ωB97M-V/C-PCM//B3LYP-D4 gives the aqueous reaction with reactants H2O and Zr(OH)(OSiH3)3 and products SiH3(OH) and Zr(OH)2(OSiH3)2 (1 M undissociated species in pure water, implicit solvent only) (remark: checked against only a few measurements) a Gibbs energy of reaction at 25 °C of 19.3 kJ/mol.
DLPNO-CCSD(T)/CBS//B3LYP-D4 plus ωB97M-V/SMD solvation gives the aqueous reaction HF + Si(OH)3(CF3) → CHF3 + SiF(OH)3 (undissociated molecules at 1 mol/L in pure water, no explicit solvent) (remark: checked against only a few measurements; the continuum hydrates HF too weakly) a Gibbs energy of reaction at 25 °C of -173.7 kJ/mol.
DLPNO-CCSD(T)/CBS//B3LYP-D4 plus ωB97M-V/SMD solvation gives H3PO4 + Hf(OH)3(OHfF2(OH)) → P(O)(OH)2(OHfF2(OH)) + Hf(OH)4 (in aqueous solution) (1 M undissociated species in pure water, implicit solvent only) (remark: checked against only a few measurements) a Gibbs energy of reaction at 25 °C of -6.4 kJ/mol.
PBE0-D3(BJ)/SMD//B3LYP-D4 gives the reaction Si(OH)3(OC(O)(CH3)) + H2O → CH3COOH + Si(OH)4 in aqueous solution (1 M undissociated species in pure water, implicit solvent only) (remark: checked against only a few measurements) a Gibbs energy of reaction at 25 °C of -24.9 kJ/mol.
PBE0-D3(BJ)/SMD//B3LYP-D4 predicts that the aqueous-phase reaction of In(OH)2(OInF2(H2O))(H2O) with H2O2 to give InF2(OOH)(H2O) and In(OH)3(H2O) (1 M undissociated species in pure water, implicit solvent only) (remark: checked against only a few measurements) has a Gibbs energy of reaction at 25 °C of 57.9 kJ/mol.
DLPNO-CCSD(T)/CBS//B3LYP-D4 plus ωB97M-V/SMD solvation gives the aqueous reaction with reactants H2O and ZrF3(NH2) and products NH3 and ZrF3(OH) (1 M undissociated species in pure water, implicit solvent only) (remark: checked against only a few measurements) a Gibbs energy of reaction at 25 °C of -72.3 kJ/mol.
DLPNO-CCSD(T)/CBS//B3LYP-D4 plus ωB97M-V/SMD solvation gives the aqueous-phase reaction of Ga(OH)2(NHGaF2(H2O))(H2O) with HF to give Ga(OH)2(NH2)(H2O) and GaF3(H2O) (1 M undissociated species in pure water, implicit solvent only) (remark: checked against only a few measurements; the continuum hydrates HF too weakly) a Gibbs energy of reaction at 25 °C of -33.9 kJ/mol.
LC-ωPBE-D3(BJ)/SMD//B3LYP-D4 gives the aqueous reaction with reactants HF and GeF2(OH)(GeH3) and products GeH4 and GeF3(OH) (1 M undissociated species in pure water, implicit solvent only) (remark: checked against only a few measurements; the continuum hydrates HF too weakly) a Gibbs energy of reaction at 25 °C of 9.7 kJ/mol.
ωB97M-V/C-PCM//B3LYP-D4 predicts that the reaction SiF(NH2)2(N(SiH3)2) + H2O2 → SiF(NH2)2(OOH) + SiH3(NHSiH3) in aqueous solution (1 M undissociated species in pure water, implicit solvent only) (remark: checked against only a few measurements) has a Gibbs energy of reaction at 25 °C of -21.6 kJ/mol.
DLPNO-CCSD(T)/CBS//B3LYP-D4 plus ωB97M-V/SMD solvation gives the aqueous reaction with reactants HF and SiF3(PH2) and products SiF4 and PH3 (1 M undissociated species in pure water, implicit solvent only) (remark: checked against only a few measurements; the continuum hydrates HF too weakly) a Gibbs energy of reaction at 25 °C of -106.9 kJ/mol.
DLPNO-CCSD(T)/CBS//B3LYP-D4 plus ωB97M-V/SMD solvation predicts that the aqueous reaction HF + Si(NH2)3(OSi(OH)3) → Si(OH)(NH2)3 + SiF(OH)3 (undissociated molecules at 1 mol/L in pure water, no explicit solvent) (remark: checked against only a few measurements; the continuum hydrates HF too weakly) has a Gibbs energy of reaction at 25 °C of -28.8 kJ/mol.
r²SCAN-D4/SMD//B3LYP-D4 predicts that the reaction H2O2 + Si(OH)3(Si(SiH3)3) ⟶ H2O + Si(OH)3(OSi(SiH3)3) (aqueous) (1 M undissociated species in pure water, implicit solvent only) (remark: checked against only a few measurements) has a Gibbs energy of reaction at 25 °C of -496.7 kJ/mol.
ωB97M-V/SMD//B3LYP-D4 gives the aqueous reaction with reactants CH3C(O)OOH and GeF2(OH)(GeH3) and products CH3COOH and GeF2(OH)(OGeH3) (1 M undissociated species in pure water, implicit solvent only) (remark: checked against only a few measurements) a Gibbs energy of reaction at 25 °C of -342.1 kJ/mol and an electronic energy of reaction of -351.3 kJ/mol.
LC-ωPBE-D3(BJ)/SMD//B3LYP-D4 gives the aqueous reaction with reactants S(O)2(OH)(OOH) and SiH(SiH3)2(OSiH3) and products H2SO4 and Si(OH)(SiH3)2(OSiH3) (1 M undissociated species in pure water, implicit solvent only) (remark: checked against only a few measurements) a Gibbs energy of reaction at 25 °C of -456.7 kJ/mol.
DLPNO-CCSD(T)/CBS//B3LYP-D4 plus ωB97M-V/SMD solvation gives the aqueous reaction with reactants HCl and Sn(OH)3(OSnF3) and products SnF3Cl and Sn(OH)4 (1 M undissociated species in pure water, implicit solvent only) (remark: checked against only a few measurements) a Gibbs energy of reaction at 25 °C of -45.0 kJ/mol.
PBE0-D3(BJ)/SMD//B3LYP-D4 gives the aqueous reaction with reactants HCl and Si(OH)3(OGeF3) and products Si(OH)4 and GeF3Cl (1 M undissociated species in pure water, implicit solvent only) (remark: checked against only a few measurements) a Gibbs energy of reaction at 25 °C of -23.8 kJ/mol.
PBE0-D3(BJ)/SMD//B3LYP-D4 predicts that the aqueous reaction HCl + Ge(OH)2(GeH3)(OGeH3) → GeH3(OH) + GeCl(OH)2(GeH3) (undissociated molecules at 1 mol/L in pure water, no explicit solvent) (remark: checked against only a few measurements) has a Gibbs energy of reaction at 25 °C of -44.9 kJ/mol.
LC-ωPBE-D3(BJ)/SMD//B3LYP-D4 gives the aqueous reaction with reactants CH3C(O)OOH and Si(OH)3(SbH2) and products CH3COOH and Si(OH)3(OSbH2) (1 M undissociated species in pure water, implicit solvent only) (remark: checked against only a few measurements) a Gibbs energy of reaction at 25 °C of -433.5 kJ/mol.
ωB97M-V/SMD//B3LYP-D4 predicts that the aqueous reaction H3PO4 + SiH(OH)(GeH3)2 → H2O + P(O)(OH)2(OSiH(GeH3)2) (undissociated molecules at 1 mol/L in pure water, no explicit solvent) (remark: checked against only a few measurements) has a Gibbs energy of reaction at 25 °C of 3.0 kJ/mol and an electronic energy of reaction of -20.2 kJ/mol.
DLPNO-CCSD(T)/CBS//B3LYP-D4 plus ωB97M-V/SMD solvation predicts that the aqueous reaction H3PO4 + Al(OH)2(NHAlCl2(H2O))(H2O) → P(O)(OH)2(OAlCl2(H2O)) + Al(OH)2(NH2)(H2O) (1 M undissociated species in pure water, implicit solvent only) (remark: checked against only a few measurements) has a Gibbs energy of reaction at 25 °C of -61.6 kJ/mol.
PBE0-D3(BJ)/SMD//B3LYP-D4 predicts that the aqueous reaction with reactants H2O2 and Se(GeH3)(GeH2OH) and products H2O and Se(GeH3)(OGeH2OH) (1 M undissociated species in pure water, implicit solvent only) (remark: checked against only a few measurements) has a Gibbs energy of reaction at 25 °C of -175.4 kJ/mol.
r²SCAN-D4/SMD//B3LYP-D4 gives the conversion of H2O2 + Hf(OH)3(OHfF2(OH)) to HfF2(OH)(OOH) + Hf(OH)4 in water (1 M undissociated species in pure water, implicit solvent only) (remark: checked against only a few measurements) a Gibbs energy of reaction at 25 °C of 4.5 kJ/mol.
PBE0-D3(BJ)/SMD//B3LYP-D4 predicts that the aqueous reaction with reactants Si(NH2)(NHSiH3)3 and H2O2 and products SiH3(NH2) and Si(NH2)(OOH)(NHSiH3)2 (1 M undissociated species in pure water, implicit solvent only) (remark: checked against only a few measurements) has a Gibbs energy of reaction at 25 °C of -18.2 kJ/mol.
PBE0-D3(BJ)/SMD//B3LYP-D4 gives the aqueous reaction with reactants SiF3(CH2SiH3) and S(O)2(OH)(OOH) and products SiF3(OCH2SiH3) and H2SO4 (1 M undissociated species in pure water, implicit solvent only) (remark: checked against only a few measurements) a Gibbs energy of reaction at 25 °C of -305.0 kJ/mol.
r²SCAN-D4/SMD//B3LYP-D4 predicts that the aqueous reaction with reactants HF and Se(GeH3)(GeH2OH) and products SeH(GeH3) and GeH2F(OH) (1 M undissociated species in pure water, implicit solvent only) (remark: checked against only a few measurements; the continuum hydrates HF too weakly) has a Gibbs energy of reaction at 25 °C of -14.9 kJ/mol.
r²SCAN-D4/SMD//B3LYP-D4 predicts that the aqueous reaction H2O2 + H16GeO2Si9 (SMILES [OH][Ge]1([OH])[SiH]2[SiH2][SiH]3[SiH2][SiH]([SiH2]2)[SiH2][SiH]1[SiH2]3) → H2O + H16GeO3Si9 (SMILES [OH][Ge]1([OH])[O][SiH]2[SiH2][SiH]3[SiH2][SiH]([SiH2]2)[SiH2][SiH]1[SiH2]3) (undissociated molecules at 1 mol/L in pure water, no explicit solvent) (remark: checked against only a few measurements) has a Gibbs energy of reaction at 25 °C of -424.5 kJ/mol.
r²SCAN-D4/SMD//B3LYP-D4 predicts that the aqueous reaction with reactants HF and Si(OH)2(CF3)(OSiH3) and products SiH3(OH) and SiF(OH)2(CF3) (1 M undissociated species in pure water, implicit solvent only) (remark: checked against only a few measurements; the continuum hydrates HF too weakly) has a Gibbs energy of reaction at 25 °C of -23.5 kJ/mol.
ωB97M-V/SMD//B3LYP-D4 predicts that the aqueous-phase reaction [SiH2(OH)(BH3)]⁻ + NH2OH → [BH4]⁻ + SiH2(OH)(ONH2) (1 M undissociated species in pure water, implicit solvent only) (remark: checked against only a few measurements; continuum solvation is poor at so high a charge) has a Gibbs energy of reaction at 25 °C of -90.3 kJ/mol and an electronic energy of reaction of -90.7 kJ/mol.
PBE0-D3(BJ)/SMD//B3LYP-D4 gives the aqueous reaction SiHF3 + HOCl → HCl + SiF3(OH) (undissociated molecules at 1 mol/L in pure water, no explicit solvent) (remark: checked against only a few measurements) a Gibbs energy of reaction at 25 °C of -353.9 kJ/mol.
ωB97M-V/C-PCM//B3LYP-D4 gives the aqueous reaction NH2OH + SiH(SiH3)2(OSiH3) → Si(ONH2)(SiH3)2(OSiH3) + H2 (undissociated molecules at 1 mol/L in pure water, no explicit solvent) (remark: checked against only a few measurements) a Gibbs energy of reaction at 25 °C of -70.9 kJ/mol.
ωB97M-V/C-PCM//B3LYP-D4 gives the aqueous reaction with reactants Si(NH2)3(NHSiF3) and H2O and products Si(NH2)4 and SiF3(OH) (1 M undissociated species in pure water, implicit solvent only) (remark: checked against only a few measurements) a Gibbs energy of reaction at 25 °C of -25.3 kJ/mol.
ωB97M-V/C-PCM//B3LYP-D4 predicts that the aqueous reaction with reactants SiF3(SiH2PH2) and H2O and products SiF3(OH) and SiH3(PH2) (1 M undissociated species in pure water, implicit solvent only) (remark: checked against only a few measurements) has a Gibbs energy of reaction at 25 °C of -123.5 kJ/mol.